Simulation summary

PET-OMAD-S (machine-learned potential) predicts that La<sub>2</sub>AgGa [#225] has a bulk modulus of 54 GPa.

SevenNet-0 (machine-learned potential) gives SrFeHgGa2 [P4/mmm] (remark: not the ground state) a bulk modulus of 57 GPa.

PET-OMat-S (machine-learned potential) gives CdGaAsSe [#160] a bulk modulus of 49 GPa.

PET-OMat-S (machine-learned potential) gives Sc<sub>2</sub>Rh<sub>4</sub>ZnAl [#166] a bulk modulus of 153 GPa.

PET-OMat-S (machine-learned potential) gives PbBi<sub>2</sub>O<sub>6</sub> [#162] a bulk modulus of 74 GPa.

HSE predicts that YRu2Hg3 [P6/mmm] (on the lattice of YRu2Zn3) has a bulk modulus of 314 GPa.

MACE-MPA-0 (machine-learned potential) predicts that CoPd<sub>3</sub>Ni [#8] has a bulk modulus of 172 GPa.

GGA-PBEsol gives Zn2SSe [I-42d] a bulk modulus of 72 GPa.

MACE-MPA-0 (machine-learned potential) gives LiS [P63/mmc] a bulk modulus of 34 GPa.

GGA-PBEsol gives cubic cadmium monosulfide [#216] a bulk modulus of 62 GPa. As measured, CdS (P63mc) has a bulk modulus of 64.3 GPa.

HSEsol gives TiCoNiCu [#47] a bulk modulus of 218 GPa.

HSE gives Ba<sub>4</sub>Pt [#221] a bulk modulus of 17 GPa.

GGA-PBEsol predicts that MgGa<sub>2</sub>SnN<sub>4</sub> [#25] has a bulk modulus of 151 GPa.

PET-OMat-S (machine-learned potential) predicts that Y5LiIn4 [P4/mmm] has a bulk modulus of 50 GPa.

PET-OMat-S (machine-learned potential) predicts that Ru<sub>9</sub>Ir [#187] has a bulk modulus of 301 GPa.

PET-OMAD-S (machine-learned potential) predicts that NbVRu<sub>3</sub>Sn<sub>2</sub> [#160] has a bulk modulus of 195 GPa.

GGA-PBEsol predicts that MoTeSe [#31] has a bulk modulus of 112 GPa.

GGA-PBEsol predicts that Mg<sub>3</sub>NiAu<sub>2</sub> [#123] has a bulk modulus of 95 GPa.

r2SCAN+D3(BJ) gives Y<sub>2</sub>S<sub>2</sub>Se [#166] a bulk modulus of 34 GPa.

GGA-PBEsol gives LaCr<sub>2</sub>SiGeC [#99] a bulk modulus of 155 GPa.

GGA-PBEsol gives Hf6Bi2As [P-62m] a bulk modulus of 118 GPa.

PET-OMat-S (machine-learned potential) gives ZrIrCo [Imma] a bulk modulus of 205 GPa.

GGA-PBEsol predicts that ZrPdSi [#189] has a bulk modulus of 175 GPa.

MACE-MPA-0 (machine-learned potential) predicts that CaFeOS [#36] (remark: doubtful: it relaxed to a cell whose proportions differ from the given one's by over 8%) has a bulk modulus of 60 GPa.

HSE06+D3(BJ) predicts that IAtCl<sub>2</sub> [#2] has a bulk modulus of 12 GPa.

PET-OMat-S (machine-learned potential) gives Ba<sub>2</sub>MgAg<sub>3</sub>Sn<sub>4</sub> [#115] a bulk modulus of 46 GPa.

r2SCAN+D3(BJ) predicts that SiSeS [P-4m2] has a bulk modulus of 35 GPa.

GGA-PBEsol gives VMo<sub>5</sub>N<sub>3</sub> [#156] a bulk modulus of 316 GPa.

r²SCAN predicts that Ti<sub>2</sub>GaAl<sub>3</sub> [#166] (using the Hf<sub>2</sub>GaAl<sub>3</sub> cell parameters) has a bulk modulus of 87 GPa.

SevenNet-l3i5 (machine-learned potential) predicts that Rb<sub>2</sub>TaBr<sub>6</sub> [#225] has a bulk modulus of 10 GPa.

r²SCAN gives TiMo2Al2 [P4/mbm] a bulk modulus of 176 GPa.

PET-MAD-S 1.6 (machine-learned potential) predicts that Y5InN6 [P2/m] has a bulk modulus of 156 GPa.